Simulation summary

With r2SCAN+rVV10, we obtain for sulvanite copper niobium sulfide in No. 215 a theoretical density of 4.25 g cm⁻³, a ΔE vs. competing phases of -28 meV per atom and an energy of cohesion of 4.62 eV per atom.